First-principles data

tetragonal MoSi2(001) on cubic AlSb(110) by r²SCAN+rVV10 → shortest distance across 2.46 Å, interface dipole -0.0890 eV
Fm-3m ScAs(100) on I4/mmm Sr2TiO4(001) by r²SCAN+rVV10 → shortest distance across 2.17 Å, interface dipole 2.84 eV
tetragonal TiAl(101) on orthorhombic AlTaO4(010) by r²SCAN+rVV10 → shortest distance across 2.06 Å, interface dipole 1.35 eV
I4/mcm Cr5B3(001) on Fm-3m Co2FeAl(100) by r²SCAN+rVV10 → shortest distance across 2.38 Å, contact potential 0.253 eV
hexagonal Zr5Ge3(10-10) on orthorhombic CaZrO3(100) by r²SCAN+rVV10 → shortest distance across 2.01 Å, interface dipole 0.675 eV
cubic CoSi2(111) on cubic BN(110) by r²SCAN+rVV10 → shortest distance across 1.83 Å, interface dipole 0.287 eV
P63/mmc Re(0001) on Cmc21 Si2N2O(010), fit 3 by r²SCAN+rVV10 → shortest distance across 2.00 Å, interface dipole -0.358 eV
L21 Co2FeGa(110) on perovskite GdScO3(001) by r²SCAN+rVV10 → shortest distance across 1.92 Å, interface dipole 1.23 eV
α-Pt2Si(101) on olivine-type Ca2GeO4(101) by r²SCAN+rVV10 → shortest distance across 1.66 Å, interface dipole 2.50 eV
anti-ThCr2Si2-type Gd2BiO2(103) on rhombohedral RbDyS2(10-14) by r²SCAN+rVV10 → shortest distance across 2.21 Å, interface dipole 1.29 eV
P-6m2 TaN(11-20) on Cm ScAl3N4(010) [wurtzite (11-20)] by r²SCAN+rVV10 → shortest distance across 1.94 Å, interface dipole 1.46 eV
cubic TaN(100) on cubic KBr(100) by r²SCAN+rVV10 → shortest distance across 3.06 Å, interface dipole 0.788 eV
cubic TiN(100) on scheelite-type ZrGeO4(001) by r²SCAN+rVV10 → shortest distance across 1.94 Å, interface dipole -0.913 eV
fcc Ni(110) on orthorhombic CaH2(001), lattice match 3 by r²SCAN+rVV10 → shortest distance across 1.59 Å, interface dipole 2.41 eV
orthorhombic TiSi(001) on rhombohedral LaCuO2(01-12) by r²SCAN+rVV10 → shortest distance across 1.82 Å, interface dipole 1.18 eV
rhombohedral CaCO3(10-14) on trigonal GaPO4(0001) by r²SCAN+rVV10 → shortest distance across 1.81 Å, interface dipole -1.49 eV
cubic TiIr3(110) on monoclinic Al2O3(100) by r²SCAN+rVV10 → shortest distance across 2.22 Å, interface dipole 0.971 eV
cubic C(111) on hexagonal Si3N4(0001) by r²SCAN+rVV10 → shortest distance across 1.53 Å
Pm-3m TbHg(110) on P-3m1 Mg3Nb6O11(11-20) by r²SCAN+rVV10 → shortest distance across 2.13 Å, interface dipole 0.220 eV
bcc Na(110) on rhombohedral CuAlO2(01-12) by r²SCAN+rVV10 → shortest distance across 2.29 Å, interface dipole -0.104 eV
cubic Ti2C(100) on tetragonal Cu2HgSiTe4(001) by r²SCAN+rVV10 → shortest distance across 2.71 Å, interface dipole -0.785 eV
rhombohedral PdCoO2(01-12) on cubic AlP(110) by r²SCAN+rVV10 → shortest distance across 1.81 Å, interface dipole -0.00794 eV
tetragonal Ta2Si(101) on rhombohedral Bi2Te3(0001) by r²SCAN+rVV10 → shortest distance across 2.74 Å, interface dipole -0.785 eV
Td-WTe2(001) on cubic BeSe(110) by r²SCAN+rVV10 → shortest distance across 3.54 Å, interface dipole 0.0269 eV